{"formula": "Al2InP3 (010) surface", "sg": "Cc", "case": "11.9 Å slab", "xc": "GGA-PBEsol", "γ_surf [J m⁻²]": 0.84}
{"formula": "ZrSrPI (11-20) surface", "sg": "R3m", "case": "8.1 Å slab", "xc": "HSE12", "remark": "doubtful: it includes the strain energy of another functional's geometry", "γ_surf [J m⁻²]": 0.55}
{"formula": "PbTi2O5", "sg": "Pmmn", "case": "(100) surface, 9.3 Å film", "xc": "WC", "remark": "doubtful: it includes the strain energy of another functional's geometry", "γ_surf [J m⁻²]": 0.85}
{"formula": "Sr3Mg2Au3Sn", "sg": "Amm2", "case": "(010) surface, 20.2 Å film", "xc": "N12", "remark": "doubtful: it includes the strain energy of another functional's geometry", "γ_surf [J m⁻²]": 0.82}
{"formula": "AlCu2Co (010) surface", "sg": "C2/m", "case": "5.4 Å slab", "xc": "PET-OMat-S (machine-learned potential)", "γ_surf [J m⁻²]": 1.92}
{"formula": "RhRuNbSc (110) surface", "sg": "F-43m", "case": "6.7 Å slab", "xc": "HSE", "remark": "doubtful: it includes the strain energy of another functional's geometry", "γ_surf [J m⁻²]": 1.88}
{"formula": "Mg7Sn", "sg": "I4/mmm", "case": "(100) surface, 8.9 Å film", "xc": "BEEF-vdW", "remark": "doubtful: it includes the strain energy of another functional's geometry", "γ_surf [J m⁻²]": 0.74}
{"formula": "Sn6AgAu2Pd3 (100) surface", "sg": "C2/m", "case": "6.6 Å slab", "xc": "GGA-PBEsol", "γ_surf [J m⁻²]": 1.02}
{"formula": "Cu4HfY (110) surface", "sg": "P4/mmm", "case": "9.4 Å slab", "xc": "HSE12s", "remark": "doubtful: it includes the strain energy of another functional's geometry", "γ_surf [J m⁻²]": 1.26}
{"formula": "L12 Ru3Nb (311) surface", "case": "5.8 Å slab", "xc": "r²SCAN", "γ_surf [J m⁻²]": 2.99}
{"formula": "ZnRh2Y2 (100) surface", "sg": "C2/c", "case": "9.5 Å slab", "xc": "vdW-DF3-opt2", "remark": "doubtful: it includes the strain energy of another functional's geometry", "γ_surf [J m⁻²]": 1.51}
{"formula": "MAX-phase AlTi2N (10-10) surface", "case": "12.8 Å slab", "xc": "HSE", "remark": "doubtful: it includes the strain energy of another functional's geometry", "γ_surf [J m⁻²]": 2.87}
{"formula": "InCuSc (10-10) surface", "sg": "P-62m", "case": "6.3 Å slab", "xc": "r2SCAN+SOC", "remark": "doubtful: it includes the strain energy of another functional's geometry", "γ_surf [J m⁻²]": 1.58}
{"formula": "Zr2Hf (10-10) surface", "sg": "P6/mmm", "case": "17.1 Å slab", "xc": "r²SCAN", "γ_surf [J m⁻²]": 2.13}
{"formula": "Ti8ZnSb2", "sg": "C2/m", "case": "(001) surface, 12.7 Å film", "xc": "MACE-MPA-0 (machine-learned potential)", "γ_surf [J m⁻²]": 1.22}
{"formula": "W3Mo2Ni", "sg": "Amm2", "case": "(110) surface, 7.8 Å film", "xc": "GGA-PBEsol", "γ_surf [J m⁻²]": 3.26}
{"formula": "ordered Mg1.5Zn0.5Au (110) surface", "sg": "P4/mmm", "case": "11.7 Å slab", "xc": "DFT-LDA", "remark": "doubtful: it includes the strain energy of another functional's geometry", "γ_surf [J m⁻²]": 1.21}
{"formula": "AuCuRb2Cl2Br4 (100) surface", "sg": "I4/mmm", "case": "11.1 Å slab", "xc": "PET-MAD-S 1.6 (machine-learned potential)", "γ_surf [J m⁻²]": 0.17}
{"formula": "FrLiMgTe2", "sg": "I-4m2", "case": "(100) surface, 13.9 Å film", "xc": "r²SCAN", "γ_surf [J m⁻²]": 0.43}
{"formula": "WNb (010) surface", "sg": "Cmmm", "case": "9.1 Å slab", "xc": "GGA-PBEsol", "γ_surf [J m⁻²]": 2.92}
{"formula": "MnPdCaGe2 (100) surface", "sg": "I-4m2", "case": "8.3 Å slab", "xc": "r²SCAN", "γ_surf [J m⁻²]": 1.24}
{"formula": "Al4NiPt2 (10-10) surface", "sg": "R-3m", "case": "6.0 Å slab", "xc": "HSE", "remark": "doubtful: it includes the strain energy of another functional's geometry", "γ_surf [J m⁻²]": 1.76}
{"formula": "TiIr8", "sg": "I4/mmm", "case": "(110) surface, 5.7 Å film", "xc": "DFT-LDA", "remark": "doubtful: it includes the strain energy of another functional's geometry", "γ_surf [J m⁻²]": 3.74}
{"formula": "Cr2CoSe4 (110) surface", "sg": "C2/m", "case": "6.8 Å slab", "xc": "MACE-MPA-0 (machine-learned potential)", "γ_surf [J m⁻²]": 0.50}